## amorphous InGaZnO4 of low density (5.53 g/cm³), O atom (bonded to 1 In, 1 Ga and 1 Zn; 3.53 Å from the defect) at an O vacancy (charge +2; the missing O was bonded to 2 In, 1 Ga and 1 Zn; nearest metals Zn at 2.2 Å, In at 2.5 Å, In at 2.6 Å, Ga at 3.0 Å and Ga at 3.3 Å)
r²SCAN results
remark: such values missed their lab check; a learned potential made the glass; includes a lasting rearrangement of the glass
quadrupole coupling C_Q of ¹⁷O: 5.54 MHz
field-gradient asymmetry η: 0.17